| crystal | symmetry | case | method | result |
|---|---|---|---|---|
| Mg11Mn2O13 | Immm | - | Boltzmann equation in r2SCAN+U | mean fractional linewidth ⟨Γ/ω⟩ at T = 300 K from the r2SCAN+U phonon Boltzmann equation 1.10 % |
| MnCeK₂O₄ | P2/m | - | Boltzmann equation in r2SCAN+U | mean fractional linewidth ⟨Γ/ω⟩ at T = 300 K from the r2SCAN+U phonon Boltzmann equation 14.56 % |
| elpasolite CuNaK₂F₆ | - | - | Boltzmann equation in r2SCAN+U | mean fractional linewidth ⟨Γ/ω⟩ at T = 300 K from the r2SCAN+U phonon Boltzmann equation 14.3 % |
| Ti₄Cu₃SrO₁₂ | Im-3 | - | Boltzmann equation in r2SCAN+U | mean fractional linewidth ⟨Γ/ω⟩ at T = 300 K from the r2SCAN+U phonon Boltzmann equation 2.90 % |
| NiCu₂TeO₆ | Ibca | temperature: 300 | Boltzmann equation in r2SCAN+U | mean fractional linewidth ⟨Γ/ω⟩ at T = 300 K from the r2SCAN+U phonon Boltzmann equation 6.04 %; coherence fraction κC/κL at 300 K (r2SCAN+U, BTE) 39.94 % |
| NiCu₂O₃ | Pmmn | temperature: 300, grain: 1 | Boltzmann equation in r2SCAN+U | mean fractional linewidth ⟨Γ/ω⟩ at T = 300 K from the r2SCAN+U phonon Boltzmann equation 1.52 %; coherence fraction κC/κL at 300 K (r2SCAN+U, BTE) 1.77 % |
| inverse spinel Fe₂NiO₄ | P4₁22 | temperature: 300 | Boltzmann equation in r2SCAN+U | mean fractional linewidth ⟨Γ/ω⟩ at T = 300 K from the r2SCAN+U phonon Boltzmann equation 1.20 %; coherence fraction κC/κL at 300 K (r2SCAN+U, BTE) 2.53 % |
| CaLaMnNbO6 | P21 | temperature: 300 | Boltzmann equation in r2SCAN+U | mean fractional linewidth ⟨Γ/ω⟩ at T = 300 K from the r2SCAN+U phonon Boltzmann equation 3.43 %; coherence fraction κC/κL at 300 K (r2SCAN+U, BTE) 20.75 % |
| K2NiF4-type MnSr₂O₄ | - | temperature: 300 | Boltzmann equation in r2SCAN+U | mean fractional linewidth ⟨Γ/ω⟩ at T = 300 K from the r2SCAN+U phonon Boltzmann equation 1.84 %; coherence fraction κC/κL at 300 K (r2SCAN+U, BTE) 2.45 % |
| CrMn₂SbO₆ | R3 | temperature: 300 | Boltzmann equation in r2SCAN+U | mean fractional linewidth ⟨Γ/ω⟩ at T = 300 K from the r2SCAN+U phonon Boltzmann equation 1.58 %; coherence fraction κC/κL at 300 K (r2SCAN+U, BTE) 2.53 % |
| Mn₁₃Cu₁₁O₃₂ | R3 | temperature: 300, grain: 50 | Boltzmann equation in r2SCAN+U | mean fractional linewidth ⟨Γ/ω⟩ at T = 300 K from the r2SCAN+U phonon Boltzmann equation 2.87 %; coherence fraction κC/κL at 300 K (r2SCAN+U, BTE) 27.19 % |
| Cr₂MnO₈ | Pnnm | temperature: 300 | Boltzmann equation in r2SCAN+U | mean fractional linewidth ⟨Γ/ω⟩ at T = 300 K from the r2SCAN+U phonon Boltzmann equation 1.70 %; coherence fraction κC/κL at 300 K (r2SCAN+U, BTE) 5.00 % |
| V₃ZnO₈ | Iba2 | - | Boltzmann equation in r2SCAN+U | mean fractional linewidth ⟨Γ/ω⟩ at T = 300 K from the r2SCAN+U phonon Boltzmann equation 2.80 % |
| Cr3Ta8O24 | P2/m | temperature: 300 | Boltzmann equation in r2SCAN+U | mean fractional linewidth ⟨Γ/ω⟩ at T = 300 K from the r2SCAN+U phonon Boltzmann equation 2.19 %; coherence fraction κC/κL at 300 K (r2SCAN+U, BTE) 8.86 % |
| CuGd₃O₆ | P-1 | temperature: 300 | Boltzmann equation in r2SCAN+U | mean fractional linewidth ⟨Γ/ω⟩ at T = 300 K from the r2SCAN+U phonon Boltzmann equation 2.52 %; coherence fraction κC/κL at 300 K (r2SCAN+U, BTE) 12.18 % |
| Ni₅O₈ | R-3m | temperature: 300 | Boltzmann equation in r2SCAN+U | mean fractional linewidth ⟨Γ/ω⟩ at T = 300 K from the r2SCAN+U phonon Boltzmann equation 0.66 %; coherence fraction κC/κL at 300 K (r2SCAN+U, BTE) 1.08 % |
| MnCuCl₃ | C2/m | temperature: 300 | Boltzmann equation in r2SCAN+U+rVV10 | mean fractional linewidth ⟨Γ/ω⟩ at T = 300 K from the r2SCAN+U phonon Boltzmann equation 6.97 %; coherence fraction κC/κL at 300 K (r2SCAN+U, BTE) 12.77 % |
| monoclinic trirutile Ta₂CrO₆ | - | temperature: 300 | Boltzmann equation in r2SCAN+U | mean fractional linewidth ⟨Γ/ω⟩ at T = 300 K from the r2SCAN+U phonon Boltzmann equation 3.31 %; coherence fraction κC/κL at 300 K (r2SCAN+U, BTE) 16.13 % |